Simulation summary

## YWN3 (R3c), at 600 K
r2SCAN results
median MFP of heat-carrying phonons: 16 nm
median group velocity of heat-carrying phonons: 3.2 km/s
median lifetime of the phonons responsible for heat conduction: 4.1 ps

## MnInCrO4 (Imma), at 600 K
r2SCAN+U results
median MFP of heat-carrying phonons: 74 nm
median group velocity of heat-carrying phonons: 3.2 km/s
median lifetime of the phonons responsible for heat conduction: 21 ps

## stannite silver zinc tin sulfide, at T = 300 K
r2SCAN results
median MFP of heat-carrying phonons: 7.6 nm
median group velocity of heat-carrying phonons: 1.8 km/s
median lifetime of the phonons responsible for heat conduction: 4.0 ps

## γ-yttrium pyrosilicate, at T = 600 K
r2SCAN results
median MFP of heat-carrying phonons: 15 nm
median group velocity of heat-carrying phonons: 3.4 km/s
median lifetime of the phonons responsible for heat conduction: 3.8 ps